- the gas-phase reaction Hf(CH3O)(MeCp)2(CH3) + SiH3NHSiH3 → Hf(N(SiH3)2)(MeCp)2(CH3) + CH3OH, second reactant: a molecular model of an imide bridge; surface modeled: silicon nitride: PBE0-D3(BJ)//ωB97X-D3(BJ) (remark: not checked against measurements) enthalpy barrier at 298 K with respect to the free reactants on the singlet potential energy surface 46.8 kJ mol⁻¹
- H atom adsorbed on Ir(111) at a F precoverage of 7.8 nm⁻², cell cross-section 1.03 nm^2: rev-vdW-DF2 net QTAIM charge on the adsorbate 0.01 e, Δφ on adsorption -0.03 eV, wavenumber of the stiffest harmonic adsorbate mode 2134 1/cm
- Si₃₆O₇₅H₆ model of amorphous SiO₂ with a 1:6 OH-to-Si ratio, one HCl molecule, one amorphous cell, at the diffusion path's bottleneck, nearest atom 0.51 Å from its center in the gas-free matrix, minimum penetrant–matrix distance H–O 1.60 Å: r2SCAN+rVV10 (remark: not checked against measurements; the glass is a bond-switching model; the top is approximate, as no saddle converged) permeation energy barrier ΔE_perm (top of the easiest pathway through the glass, with the free gas as zero) 0.70 eV, migration barrier from the lowest-energy site to the highest saddle point on the most favorable path through the glass 1.16 eV, ΔZPE (permeation barrier) 0.06 eV
- one tungsten atom on free-standing monolayer 1H-WSe₂ with oxygen in place of one selenium of the upper face, initial adsorption site, atom arriving from below: r2SCAN+rVV10 (remark: this method missed its lab check) out-of-plane position relative to the sheet center plane -3.66 Å
- single substitutional Ga impurity in the surface plane of Mo(110): r2SCAN+rVV10 on rescaled rev-vdW-DF2 geometries (remark: the same calculation in rev-vdW-DF2 missed its lab check on pure metals) E_form(Ga_Mo) with respect to GaH₃(g) − 3/2 H₂(g) and solid Mo -2.95 eV, seg. energy (ref. like site at depth 4.4 Å, negative favors this site) -1.23 eV
- OH/H-terminated Si(100)-(2×1) (one of each per dimer, all OH on the same side of the dimer row), B atom (bonded to 3 Cl, and to O of the surface) of intact adsorbed BCl3, 0.85 nm⁻² coverage: HSE06 ΔSCF on r2SCAN+rVV10 geometries (remark: its lab check passed, but had no case like this; at best metastable, as a reacted form is lower) B 1s XPS peak position on a binding-energy scale zeroed at the adsorbate-free surface's vacuum level and calibrated with one measured line 197.55 eV
- Ce-substituted Pca2₁ HfO₂, 18.8% of cation sites, no applied stress, Hf₂₆Ce₆O₆₄ quasirandom supercell (one configuration), homogeneous reversal via polar-spacer layer interchange: r2SCAN+rVV10 (remark: another path to the same state is lower) VTS per cation 36.65 Å^3, calculated electronic band gap (at the transition state) 2.41 eV
- imidazole adsorbed on bare Cu(111), 1.14 intact molecules per nm²: vdW-DF2 shortest adsorbate–surface N–Cu distance 2.14 Å
- Ge-I, Pᵢ center, q = +1: DFT-r2SCAN distance between P and its 6th closest Ge neighbour 3.26 Å, spring constant along the line from phosphorus to the 6th closest germanium atom 0.3 eV/Å²
- isolated system of one neutral helium atom and one neutral sulfur atom, zero of energy at infinitely separated atoms, lowest electronic state obtained: scalar-relativistic PBE0 (remark: not checked against measurements) interatomic potential energy U(r) at r = 2 Å 0.529 eV, interatomic potential energy U(r) at r = 2.2 Å 0.261 eV, interatomic potential energy U(r) at r = 2.4 Å 0.124 eV, interatomic potential energy U(r) at r = 2.6 Å 0.056 eV, interatomic potential energy U(r) at r = 2.8 Å 0.023 eV
- Si0.5Ge0.5(100)-(2×1), with one Cl on each dimer atom, after replacing 4.9 Cl per nm² by F, 1.23 nm² cell: r2SCAN+rVV10 (remark: a rebuilt layer, which a real surface needn't reach; one random arrangement of the alloy; this method missed its lab check on level shifts) HOMO level of the slab's upper half relative to vacuum -6.04 eV, E_LUMO − E_vac for the upper half of the slab -5.57 eV
- Σ19 (116)[1-10] symmetric tilt grain boundary in CsCl-type NiAl: DFT-r2SCAN (remark: not checked against measurements) γGB 1.153 J/m^2, excess volume per unit area 0.29 Å
- gas-phase reaction BiH2(NiPr2) → BiH3 + iPrN=CMe2: CCSD(T)//PBE0-D3(BJ) (remark: not checked against measurements) enthalpy of activation at 298 K (one step) 235.8 kJ mol⁻¹
- tetragonal Hf₀.₅Zr₀.₅O₂ in P42/nmc with V at 12.5% of the cation sites and cation vacancies at 3.12% of the cation sites for charge neutrality, fully relaxed, single Zr₁₄Hf₁₃V₄O₆₄ SQS: r2SCAN+rVV10 (remark: the tetragonal cell is distorted, and is tetragonal only on average) ⟨Z*⟩ of V 5.00 e, ⟨Z*⟩ of Hf 5.38 e, ⟨Z*⟩ of Zr 5.42 e, ⟨Z*⟩ of O -2.59 e
- gas-phase reaction WBr4 + H2 → WHBr3 + HBr: transition-state theory on r2SCAN-D4//ωB97M-V (remark: not checked against measurements; the saddle lies below the separated products; oxidative addition wasn't searched) log10 k_eff (s⁻¹) per molecule at 100 Pa co-reactant pressure and 200 °C -7.0, log10 k_eff (s⁻¹) per molecule at 100 Pa co-reactant pressure and 300 °C -4.9, log10 k_eff (s⁻¹) per molecule at 100 Pa co-reactant pressure and 400 °C -3.4
- gaseous Ir((CH3)3CNH)F5: ωB97M-V//ωB97X-D3(BJ) (remark: spin-contaminated) lowest-energy spin multiplicity 2
- LaPdSb (P6₃/mmc), r2SCAN-relaxed structure: LAK + Boltzmann transport with a constant mean free path (remark: the same calculation in r2SCAN missed its lab check; without dispersion, so weakly bound layers or chains may lie too far apart; so anisotropic that a polycrystal's value can lie far from the mean) initial slope dρ_H/dB of the ordinary Hall resistivity for B ∥ a at 295 K (negative if electron-like) 7.00 ×10⁻¹⁰ m³/C, ordinary Hall resistivity per unit field ρH/B at 295 K for weak B along c (negative for electron-like conduction) 10.3 ×10⁻¹⁰ m³/C, ordinary ⟨RH⟩ (295 K, B → 0, orientation average) 8.10 ×10⁻¹⁰ m³/C
- OH adsorbed on bare wurtzite-phase ZnO(10-10), 0.75 intact molecules per nm²: r2SCAN+rVV10 (remark: not checked against measurements; a self-trapped state could be lower; the gap nearly closes, so it's sensitive to the cell and method) adsorption energy (negative if bound) -1.90 eV
- reaction Al(CH3CH(CH2)CH3)(dmap)* → Al(dmap)* + CH3CH(CH2)CH3* on Al-terminated θ-CuAl2(001), dmap: 1-dimethylamino-2-propoxide: rev-vdW-DF2 (remark: this method puts whole depositions too far uphill) reaction energy for separately adsorbed reactants and products 0.32 eV
- BSG dielectric containing four boron atoms per 15 silicon atoms (represented by Si₃₀B₈O₇₂), reaction B-O + NH3 → B-NH2 + H-O of one molecule with one B-O bond, for one 1.37 Å B–O bond selected for low product energy, attacked B coordinated by 3 O, leaving O by 2 B, B–O–B angle 130°: PBE0-D3(BJ) on r2SCAN+rVV10 geometries (remark: the same calculation in r2SCAN+rVV10 missed its lab check on reaction energies; the glass is a bond-switching model) ΔrE relative to the infinitely separated molecule and glass, negative if exoergic -0.66 eV
- elementary step CH₃CH(C)OH* + * → CH₃CHC* + OH* on Co(0001): rev-vdW-DF2 (remark: this method missed its lab check) barrier height from the adsorbed reactant to the transition state 0.66 eV
- gaseous tris(N,N'-diisopropylformamidinato)yttrium (Y(iPr-fmd)3), Y atom (bonded to 6 N and 3 C), in the isolated-molecule limit: r2SCAN+rVV10 bond length d(Y-N) 2.36 Å, bond length d(Y-C) 2.73 Å
- 4H-SiC, nearest-neighbor Oᵢ–B_{C} pair, 4H polytype, charge +1, Cs symmetry, local vibrational mode: the highest of 4, mainly a stretch of O-B: DFT-r2SCAN ν_harm 1222 1/cm, ¹⁸O-labelled mode wavenumber in the harmonic approximation (label replacing the ¹⁶O of the defect) 1198 1/cm, harmonic LVM frequency for ¹⁰B instead of ¹¹B at the defect B site 1259 1/cm
- gaseous Nb(OH), name: hydroxoniobium: binary-encounter-Bethe (BEB) theory on Hartree-Fock orbitals with an ωB97M-V threshold (remark: not checked against measurements; Hartree-Fock's electronic state may differ from DFT's) total electron-impact ionization cross section Q_ion(50 eV) 7.67 Å², total electron-impact ionization cross section Q_ion(70 eV) 7.80 Å², total electron-impact ionization cross section Q_ion(100 eV) 7.46 Å², total electron-impact ionization cross section Q_ion(200 eV) 5.88 Å², total electron-impact ionization cross section Q_ion(500 eV) 3.48 Å², total electron-impact ionization cross section Q_ion(1000 eV) 2.11 Å²
- ScAl₇N₈ (Cm), Ni_{Sc} center, alloy with an ordered atomic arrangement: DFT-HSE06 (remark: less sure for a partly filled d or f shell; the host's gap may be too narrow; this method missed its lab check) (0/+1) donor level above the valence band 0.47 eV, (0/+1) donor level below the conduction band 4.91 eV, (-1/0) acceptor level above the valence band 2.47 eV, (-1/0) acceptor level below the conduction band 2.91 eV, (-2/-1) double acceptor level above the valence band 4.93 eV, (-2/-1) double acceptor level below the conduction band 0.45 eV
- elementary step *IrCl₃ + *SiI₃ → *IrCl₂ + *SiClI₃ on the Si-terminated (011) surface of IrSi (b < a < c setting): optB88-vdW//rev-vdW-DF2 (remark: this method puts whole depositions too far uphill; a bond is so stretched that an adsorbate may be little more than its pieces) reaction energy for separately adsorbed reactants and products 0.81 eV
- amorphous ZrF₄ (a-ZrF₄), reaction Zr* + 4 F* + 3 Al(CH3)3(g) → Zr vacancy + ZrF(CH3)3(g) + 3 AlF(CH3)2(g) at a top Zr atom (originally bonded to 6 F), 1.39 nm^2 surface supercell: ωB97M-V//r2SCAN+rVV10 (remark: r2SCAN+rVV10 missed its lab check on which materials etch; one site of one small amorphous model) net reaction energy per atom removed 3.91 eV
- SnCl₂(AsH₃)⁻(g, loosely bound complex) → SnCl₂⁻(g) + AsH₃(g): ωB97M-V//ωB97X-D3(BJ) (remark: not checked against measurements) dissociation energy at 0 K 0.15 eV
- W (single atom) / free-standing 1L h-BN with one V_N: r2SCAN+rVV10 (remark: this method missed its lab check) Eb at the lowest-energy site, relative to the free atom (positive = bound) 4.69 eV, energy at the penetration transition state, referenced to the free atom -2.03 eV, energy at the most stable site relative to bulk W 3.67 eV, relative energy of the pass-through transition state (zero: W atom in its bulk) 6.32 eV, energy at the global minimum site vs. adatom on the pristine sheet -4.35 eV, energy at the top of the pass-through path measured from the adatom state on the pristine monolayer -1.69 eV
- Co_6 on single-layer MoSe₂, lowest-energy structure found, unreacted with the surface: HSE06+D3(BJ)//r2SCAN+rVV10 (remark: the same calculation in r2SCAN+rVV10 missed its lab check; rests on an intact structure that is metastable against reacting with the surface; the program warned about an electronic state) fragmentation energy into adsorbed clusters of 4 and 2 atoms 1.95 eV
- amorphous Ga-Zn oxide (Ga:Zn = 1:5), O atom (bonded to 1 Ga and 2 Zn at 1.90 to 1.96 Å), defect-free, quenched sample 2: LAK on r2SCAN geometries (remark: such values missed their lab check; a learned potential made the glass) ¹⁷O NMR quadrupolar coupling parameter C_Q 5.50 MHz
- an isolated pair of neutral K and La atoms, lowest electronic state found, relative to the separate atoms: scalar-relativistic r2SCAN (remark: not checked against measurements) interatomic potential energy U(r) at r = 0.25 Å 10888.3 eV, interatomic potential energy U(r) at r = 0.3 Å 7017.3 eV, interatomic potential energy U(r) at r = 0.35 Å 4732.6 eV, interatomic potential energy U(r) at r = 0.4 Å 3330.7 eV, interatomic potential energy U(r) at r = 0.45 Å 2429.3 eV, interatomic potential energy U(r) at r = 0.5 Å 1807.7 eV